gas-phase dissociation AlCl2(SMe) → AlCl2 + SMe / r2SCAN-D4//ωB97X-D3(BJ) (remark: not checked against measurements) / bond cleavage energy at 0 K: 3.61 eV